First-principles data

Formula	Symmetry	Theory	Shear modulus [GPa]	Young's modulus [GPa]
α-Mg2P2O7	P21/c	DFT-r2SCAN	68	171
Re3 Tc1 V12	No. 65	DFT-r2SCAN	81	219
La4Pd2HfTe8	I-4	r2SCAN+rVV10	25	66
Be3 S24 Zn22	No. 1	DFT-r2SCAN	35	90
Cu1 Ni4 O15 Sr6	No. 5	DFT-r2SCAN	56	144
Bi2 Ge3 Se6	No. 160	r2SCAN+D4	17	43
B2 Hf1 N2 O9 Sn3 Ti2	No. 149	DFT-r2SCAN	24	59
Au3 Y1	No. 63	DFT-r2SCAN	23	64
Na2LiSb	F-43m	r2SCAN+rVV10	16	40
ZrIr2Zn	Fm-3m	DFT-r2SCAN	87	232
C4 Mg1 O1 Si4	No. 156	DFT-PBEsol	164	386
K2 S1 Se3 Zn1 Zr1	No. 6	r2SCAN+rVV10	22	57